Simulation summary

[ωB97X-D3(BJ)] gas-phase protonolysis TS for TaH2Cl3 + H2 → TaH3Cl2 + HCl, singlet path: Ta···Cl separation in the bond undergoing cleavage = 2.80 Å, Mayer bond order of the scissile tantalum–chlorine bond = 0.34, r_H–H (bond being broken) = 1.56 Å, Mayer bond order (MBO) of the H–H bond being broken = 0.06, length of the developing tantalum–hydrogen bond = 1.78 Å, Mayer's bond order for the nascent tantalum-hydrogen bond = 0.87
[ωB97X-D3(BJ)] gas-phase protolysis TaH3Cp2 + HCl → TaH3CpCl + CpH: Ta-Cl distance (new bond, first product) = 2.30 Å, Mayer bond order of the new Ta-Cl bond in the first product = 1.10, Ta Hirshfeld charge (first product) = 0.38 e, length of the newly formed H–C bond in the second product = 1.11 Å, Mayer bond order of the second product's new hydrogen–carbon bond = 0.92